Q: What does r²SCAN+rVV10 give for a gain peak (mostly the antisymmetric deformation of CH3 bonded to N; the higher in wavenumber of 2 such) in the infrared difference spectrum (after less before, reacting groups only, field normal to the surface, 20 cm-1 line width) of the step O-H* + Hf(NMe2)4 → O-Hf(NMe2)3* + HNMe2 on Si₀.₅Ge₀.₅(100) with OH bonded to each dimer's Si and H bonded to its Ge, alternating from side to side along the dimer row (simulation cell of 1.2 nm²) (remark: one random arrangement of the alloy; the product may have lower forms)?
A: The harmonic wavenumber is 1485 1/cm.

Task: estimate the ωB97X-D3(BJ) result for gaseous Pt(CH3)3(PH2) (remark: a species has a lower, rearranged form).
Answer: molecular dipole moment 1.17 D

Q: What does harmonic transition-state theory on rev-vdW-DF2 give for the surface reaction N₂H₄(ads) → 2 NH₂(ads) on Ir(111) with 3.1 preadsorbed acetylacetonate ligands per nm² (1.61 nm² cell, acac: acetylacetonate) (remark: this method missed its lab check on clean surfaces' barriers; the layer has a lower arrangement that the search missed; the search may have missed a lower arrangement of the layer; any barrier to entering the layer is left out)?
A: The common logarithm of the reaction probability per surface collision from the gas phase at 300 °C, layer blocking not included is 0.0.

Q: What does HSE give for the hafnium–hafnium complex (Hf_Si–Hf_Si) in beta-Si₃N₄ (charge -1, spin 1/2, about C1 symmetry, nucleus: Si with 4 N at 1.67 to 1.76 Å, 2.99 Å from the atom with the most spin) (remark: the isotropic part lacks core polarization)?
A: The isotropic part of the ²⁹Si hyperfine tensor is -11.3 MHz and the ²⁹Si dipolar hyperfine coupling T (A∥ = a_iso + 2T) is -0.40 MHz.

Task: estimate the rev-vdW-DF2 result for Ru(dmpd)2 adsorbed on Ru(0001) precovered with 7.5 CO per nm² (1.59 nm² cell, dmpd: 2,4-dimethylpentadienyl) (remark: this method missed its lab check on clean surfaces).
Answer: adsorption energy E_ads (negative = bound) -1.68 eV and adsorption energy relative to that on the clean surface (positive = destabilized) -0.22 eV

Q: What does RPBE//r²SCAN+rVV10 give for the etch step *Zn + *OH + HF(g) + H2O(g) → *Zn-F + H2O(g) + H2O(g) (HF turning OH into H2O, with H2O as the proton's relay) on hydroxylated wz-ZnO(0001) with 5.6 bridging OH per nm² (in-plane cell area of 1.08 nm²) (remark: not checked against measurements; a higher saddle may lie on the way; other bonds change too; the polar slab has an unscreened field; the saddle covers only a later part of the step; the saddle covers only part of the step)?
A: The Ea,rev (from adsorbed products) is 0.45 eV.

Task: estimate the r²SCAN molecular dynamics result for the recoil ejection of HfBr from the surface of monoclinic HfO₂(1̄11) with a hydroxylated surface of 2.3 μ1-OH and 2.3 bridging OH per nm², in which 3.1 OH per nm² were replaced by Br (outward normal kick, whole HfBr moiety with shared ligands, anchored by 5 Hf-O, 1 Hf-Br and 1 Br-Hf bonds, Hf 2.05 Å below the highest atom, 1.31 nm² cell, 0 K) (remark: not checked against measurements).
Answer: estimated kinetic energy of outward center-of-mass motion of escaped HfBr₂O for a recoil of 23.82 eV 0.75 eV, estimated kinetic energy of outward center-of-mass motion of escaped HfBr₂O for a recoil of 25.54 eV 2.39 eV and estimated kinetic energy of outward center-of-mass motion of escaped HfBr₂O for a recoil of 29.76 eV 5.95 eV

Task: estimate the HSE result for the carbon–copper complex (C_O–Cuᵢ) in α-Al₂O₃ (space group R3̄c) (lowest-energy configuration for each charge state) (remark: the spin is unsure; the supercell may bias an open shell's anisotropy; not checked against measurements).
Answer: (+1/0) charge transition level above the VBM at -1.5% hydrostatic volume change 3.612 eV, (+1/0) charge transition level above the VBM at +1.5% hydrostatic volume change 3.571 eV, ε(+1/0) − E_VBM at -2% biaxial (001) strain 3.663 eV, ε(+1/0) − E_VBM at +2% biaxial (001) strain 3.325 eV, thermodynamic transition level (+1/0) relative to the valence band maximum, uniaxial stress along [100] giving -1% strain, energetically preferred orientation 3.591 eV and thermodynamic transition level (+1/0) relative to the valence band maximum, uniaxial stress along [100] giving +1% strain, energetically preferred orientation 3.532 eV